Formula  Symmetry  Case  Theory  Remark  Result
trigonal ZnCd2Te3  P3m1, #156  -  HSE  -  calculated band gap E_g 1.57 eV
VW2  I4/mmm  -  rev-vdW-DF2  -  mean atomic volume 14.9 Å^3/atom
cubic K2SCl6  Fm-3m, #225  -  r²SCAN  -  mean atomic volume 25.5 Å^3/atom
LaTi2Ga2  I4/mmm  -  HSE  doubtful  ΔE_f -0.47 eV atom⁻¹
rhombohedral BaAsH  R3m, #160  -  r²SCAN0  -  calculated band gap E_g 2.15 eV
tetragonal PbHgLi2O4  I-42m, #121  -  SevenNet-0 (machine-learned potential)  doubtful: it relaxed to a cell whose proportions differ from the given one's by over 8%; without LO-TO splitting  highest-frequency Γ mode without LO–TO splitting 482 1/cm
monoclinic CdZnSr2O2Te2  Cm, #8  -  HSE  -  calculated E_g^dir 2.433 eV
orthorhombic Al4As3Sb  Pmm2, #25  -  r²SCAN  -  longest center-to-vertex distance in the Sb coordination polyhedron 2.640 Å
trigonal Nb3MoC2N2  P3m1, #156  -  r²SCAN+SOC  -  ΔE_f -0.75 eV atom⁻¹
PoTe3Se8  C2  -  PET-MAD-S 1.6+D3(BJ) (machine-learned potential)  -  mean atomic volume 29.1 Å^3/atom
AgNCO  Cmcm  +0.8% biaxial strain in the (010) plane  rVV10  -  mean atomic volume 15.5 Å^3/atom
Ti3VMo2Ru2N4  C2  -  GGA-PBEsol  doubtful: it relaxed to a cell whose proportions differ from the given one's by over 8%  calculated band gap E_g 0.00 eV
rhombohedral WZn2MgO6  R3, #146  -  AM05  -  electron band mass 1.37 m_e
trigonal AgYSe2  P3m1, #156  -  PET-OMAD-S (machine-learned potential)  -  mean atomic volume 25.3 Å^3/atom
AlAg  Pmmn  -  GGA-PBEsol  -  electron-phonon coupling constant λ 0.251; electron mean free path at 300 K 21.19 nm
tetragonal InBSb2  P-4m2, #115  -2% uniaxial strain parallel to [100]  GGA-PBEsol  -  mean atomic volume 25.1 Å^3/atom
tetragonal Ta2ZrSi2  P4/mbm, #127  -  GGA-PBEsol  -  C33 309.3 GPa; C44 134.2 GPa; Voigt-Reuss-Hill Poisson ratio ν_VRH 0.238; v_L (polycrystal) 5.869 km s⁻¹; transverse elastic wave velocity in the polycrystal 3.443 km s⁻¹; Θ_D (elastic) 448.8 K
ZnV2O6  Amm2  at 2 GPa  r²SCAN  -  volumetric change -2.644 %
trigonal In2PAs  P3m1, #156  +2.4% equibiaxial strain in (0001), other strain components zero  SevenNet-0 (machine-learned potential)  -  total energy per atom referenced to zero strain 10.40 meV/atom; average in-plane normal stress (+ tensile, − compressive) 2.299 GPa
tetragonal SnPt2Rh  P4/mmm, #123  +2.4% uniaxial strain parallel to [110]  HSE  without LO-TO splitting  highest-frequency Γ mode without LO–TO splitting 208 1/cm
tetragonal YSi2NbO8  I-4m2, #119  -  r²SCAN  -  bulk modulus B 213 GPa
CaHfF6  Fm-3m  -  GGA-PBEsol  -  lowest Γ-point phonon frequency excluding acoustic modes (imaginary reported as negative) 29.84 1/cm; mean clamped-ion dielectric constant 1.961; mean long-wavelength refractive index 1.400; birefringence n_∥ − n_⊥ relative to the optic axis 0.000
trigonal Ga3BN2P2  P3m1, #156  lattice fixed to that of Al3BN2P2  r²SCAN  -  lowest Γ-point phonon frequency excluding acoustic modes (imaginary reported as negative) 71.37 1/cm
MgCdZn4Te6  P3m1  -  PET-OMAD-S (machine-learned potential)  -  lowest Γ-point phonon frequency excluding acoustic modes (imaginary reported as negative) 21.52 1/cm; orientation-averaged phonon thermal conductivity at 300 K 5.387 W m⁻¹ K⁻¹; basal-plane (⊥ c) lattice thermal conductivity at T = 300 K 5.777 W m⁻¹ K⁻¹; lattice thermal conductivity parallel to c (300 K) 4.607 W m⁻¹ K⁻¹; lattice thermal conductivity (κ_xx + κ_yy + κ_zz)/3 at 300 K with one isotope per element 5.541 W m⁻¹ K⁻¹